r²SCAN predicts that a Cs2NiC4N4(111) slab (I4/mcm, tetragonal) (non-spin-polarized) has a γ_surf of 0.14 J/m².
r²SCAN predicts that beryllium aluminum carbide (BeAl2C2) (P63/mmc, hexagonal) has a G of 149 GPa and a Young's modulus E of 350 GPa.
r²SCAN gives GeSi3 (P-3m1, trigonal) a formation enthalpy of 0.02 eV/atom.
r²SCAN+U+rVV10 predicts that a (10-14) slab of lithium copper oxide (LiCuO2) (R-3m, rhombohedral) has a work function of 5.58 eV.
r²SCAN gives a (01-15) slab of beryllium molybdenum nitride (BeMoN2) (R3m, rhombohedral) (remark: may be polar) a γ_surf of 2.76 J/m².
r²SCAN, from the elastic constants gives Al7Ga8Cu15BiAgTe32 (P-4, tetragonal) a v_L (polycrystal) of 3.87 km s⁻¹, a v_t (polycrystal) of 2.03 km s⁻¹ and an elastic Debye temperature of 222 K.
r²SCAN predicts that lithium yttrium telluride (LiYTe2) (P-3m1, trigonal) has a G of 22 GPa and a Young's modulus E of 54 GPa.
r²SCAN+D4 predicts that diholmium tritelluride (C2/m, monoclinic) has a K_0 of 26 GPa.